PBE run on cubic Hf3GeO8 (P-43m, no. 215) finished: volume per atom = 11 Å3/atom
rVV10 run on hexagonal SnWS4 (P-6m2, no. 187) finished: volume per atom = 21 Å3/atom
SevenNet-0+D3(BJ) (machine-learned potential) run on HfSn3O8 (C222) finished: volume per atom = 14 Å3/atom
PBE run on hexagonal ScFe5 (P6/mmm, no. 191) finished: volume per atom = 13 Å3/atom